Simulation summary

Q: What does MACE-MPA-0 (machine-learned potential) give for a substitutional Co impurity at the Ge site in alpha-germanium telluride (space group R3m, #160) (site fraction 1/16)?
A: The substitutional energy is 1.28 eV.

Q: What does r2SCAN+SOC give for a substitutional Al impurity at the Sn site (site 2 of 4) in La$_{3}$Ru$_{2}$Sn$_{7}$ (space group P2/m, #10) (site fraction 1/14) (remark: doubtful: it includes the strain energy of another functional's geometry)?
A: The substitutional energy is 0.36 eV.

Task: estimate the r2SCAN meta-GGA result for a substitutional Ge impurity at the O site (next to 1 Zr) in Ruddlesden-Popper Ba$_{2}$O$_{4}$Zr (space group I4/mmm, #139) (site fraction 1/20).
Answer: substitutional energy 8.27 eV

Task: estimate the DFT (PBEsol) result for a substitutional Ga impurity at the Al site in Ag$_{6}$Al$_{2}$La (space group P4/mmm, #123) (site fraction 1/8).
Answer: substitutional energy -0.17 eV

Q: What does MACE-MPA-0 (machine-learned potential) give for a substitutional Hf impurity at the Mo site in Mo$_{2}$RhTi$_{2}$ (space group I4/mmm, #139) (site fraction 1/10)?
A: The substitutional energy is 0.40 eV.

Task: estimate the DFT (PBEsol) result for a substitutional Cd impurity at the Zn site (next to 4 Se) in Hg$_{4}$Se$_{3}$Te$_{3}$Zn$_{2}$ (space group P3m1, #156) (site fraction 1/6).
Answer: substitutional energy -0.14 eV

Q: What does r2SCAN+D3(BJ)+SOC give for a substitutional Ta impurity at the Hf site in Hf$_{2}$Ir$_{9}$Zr (space group P4/mmm, #123) (site fraction 1/4)?
A: The substitutional energy is 0.26 eV.

Task: estimate the DFT (PBEsol) result for a substitutional Si impurity at the N site in C$_{2}$CsI$_{3}$N$_{2}$ (space group Pmmn, #59) (site fraction 1/8).
Answer: substitutional energy 3.94 eV

Q: What does vdW-DF2 give for In substituting for Sn (next to 1 Ge, 1 Si and 2 Sn) in Sn3Ge3Si2 (space group Pm) (1 in 12) (remark: doubtful: it includes the strain energy of another functional's geometry)?
A: The substitutional energy is 0.06 eV.

Task: estimate the DFT (PBEsol) result for Pd substituting for Ni in CoNiZn2 (space group Fm-3m) (1 in 8).
Answer: substitutional energy -0.31 eV

Q: What does r2SCAN+SOC give for a substitutional I impurity at the Te site in Bi$_{4}$Pt$_{3}$Te$_{2}$ (space group P31m, #157) (site fraction 1/6) (remark: doubtful: it includes the strain energy of another functional's geometry)?
A: The substitutional energy is 0.41 eV.

Task: estimate the DFT-LDA result for a substitutional Ga impurity at the Hg site in Cd$_{2}$Hg$_{2}$S$_{5}$Zn (space group F222, #22) (site fraction 1/6) (remark: doubtful: it includes the strain energy of another functional's geometry).
Answer: substitutional energy -0.40 eV

Task: estimate the PET-OMat-S (machine-learned potential) result for Os substituting for Ru in half-Heusler VRuSb (space group F-43m) (1 in 8).
Answer: substitutional energy 0.39 eV

Task: estimate the PET-OMAD-S (machine-learned potential) result for a substitutional Ge impurity at the Al site in AlCr$_{3}$Hf$_{2}$ (space group R$\bar{3}$m, #166) (site fraction 1/4).
Answer: substitutional energy -0.74 eV

Task: estimate the MS1 result for a substitutional Li impurity at the Mg site (site 1 of 2) in Cd$_{3}$Mg$_{3}$S$_{8}$Zn$_{2}$ (space group P$\bar{4}$, #81) (site fraction 1/6) (remark: doubtful: it includes the strain energy of another functional's geometry).
Answer: substitutional energy 2.13 eV

Task: estimate the MS-B86bl result for a substitutional Cu impurity at the Zn site (site 1 of 6) in Mg$_{2}$S$_{7}$SeZn$_{6}$ (space group Cm, #8) (site fraction 1/12) (remark: doubtful: it includes the strain energy of another functional's geometry).
Answer: substitutional energy 1.86 eV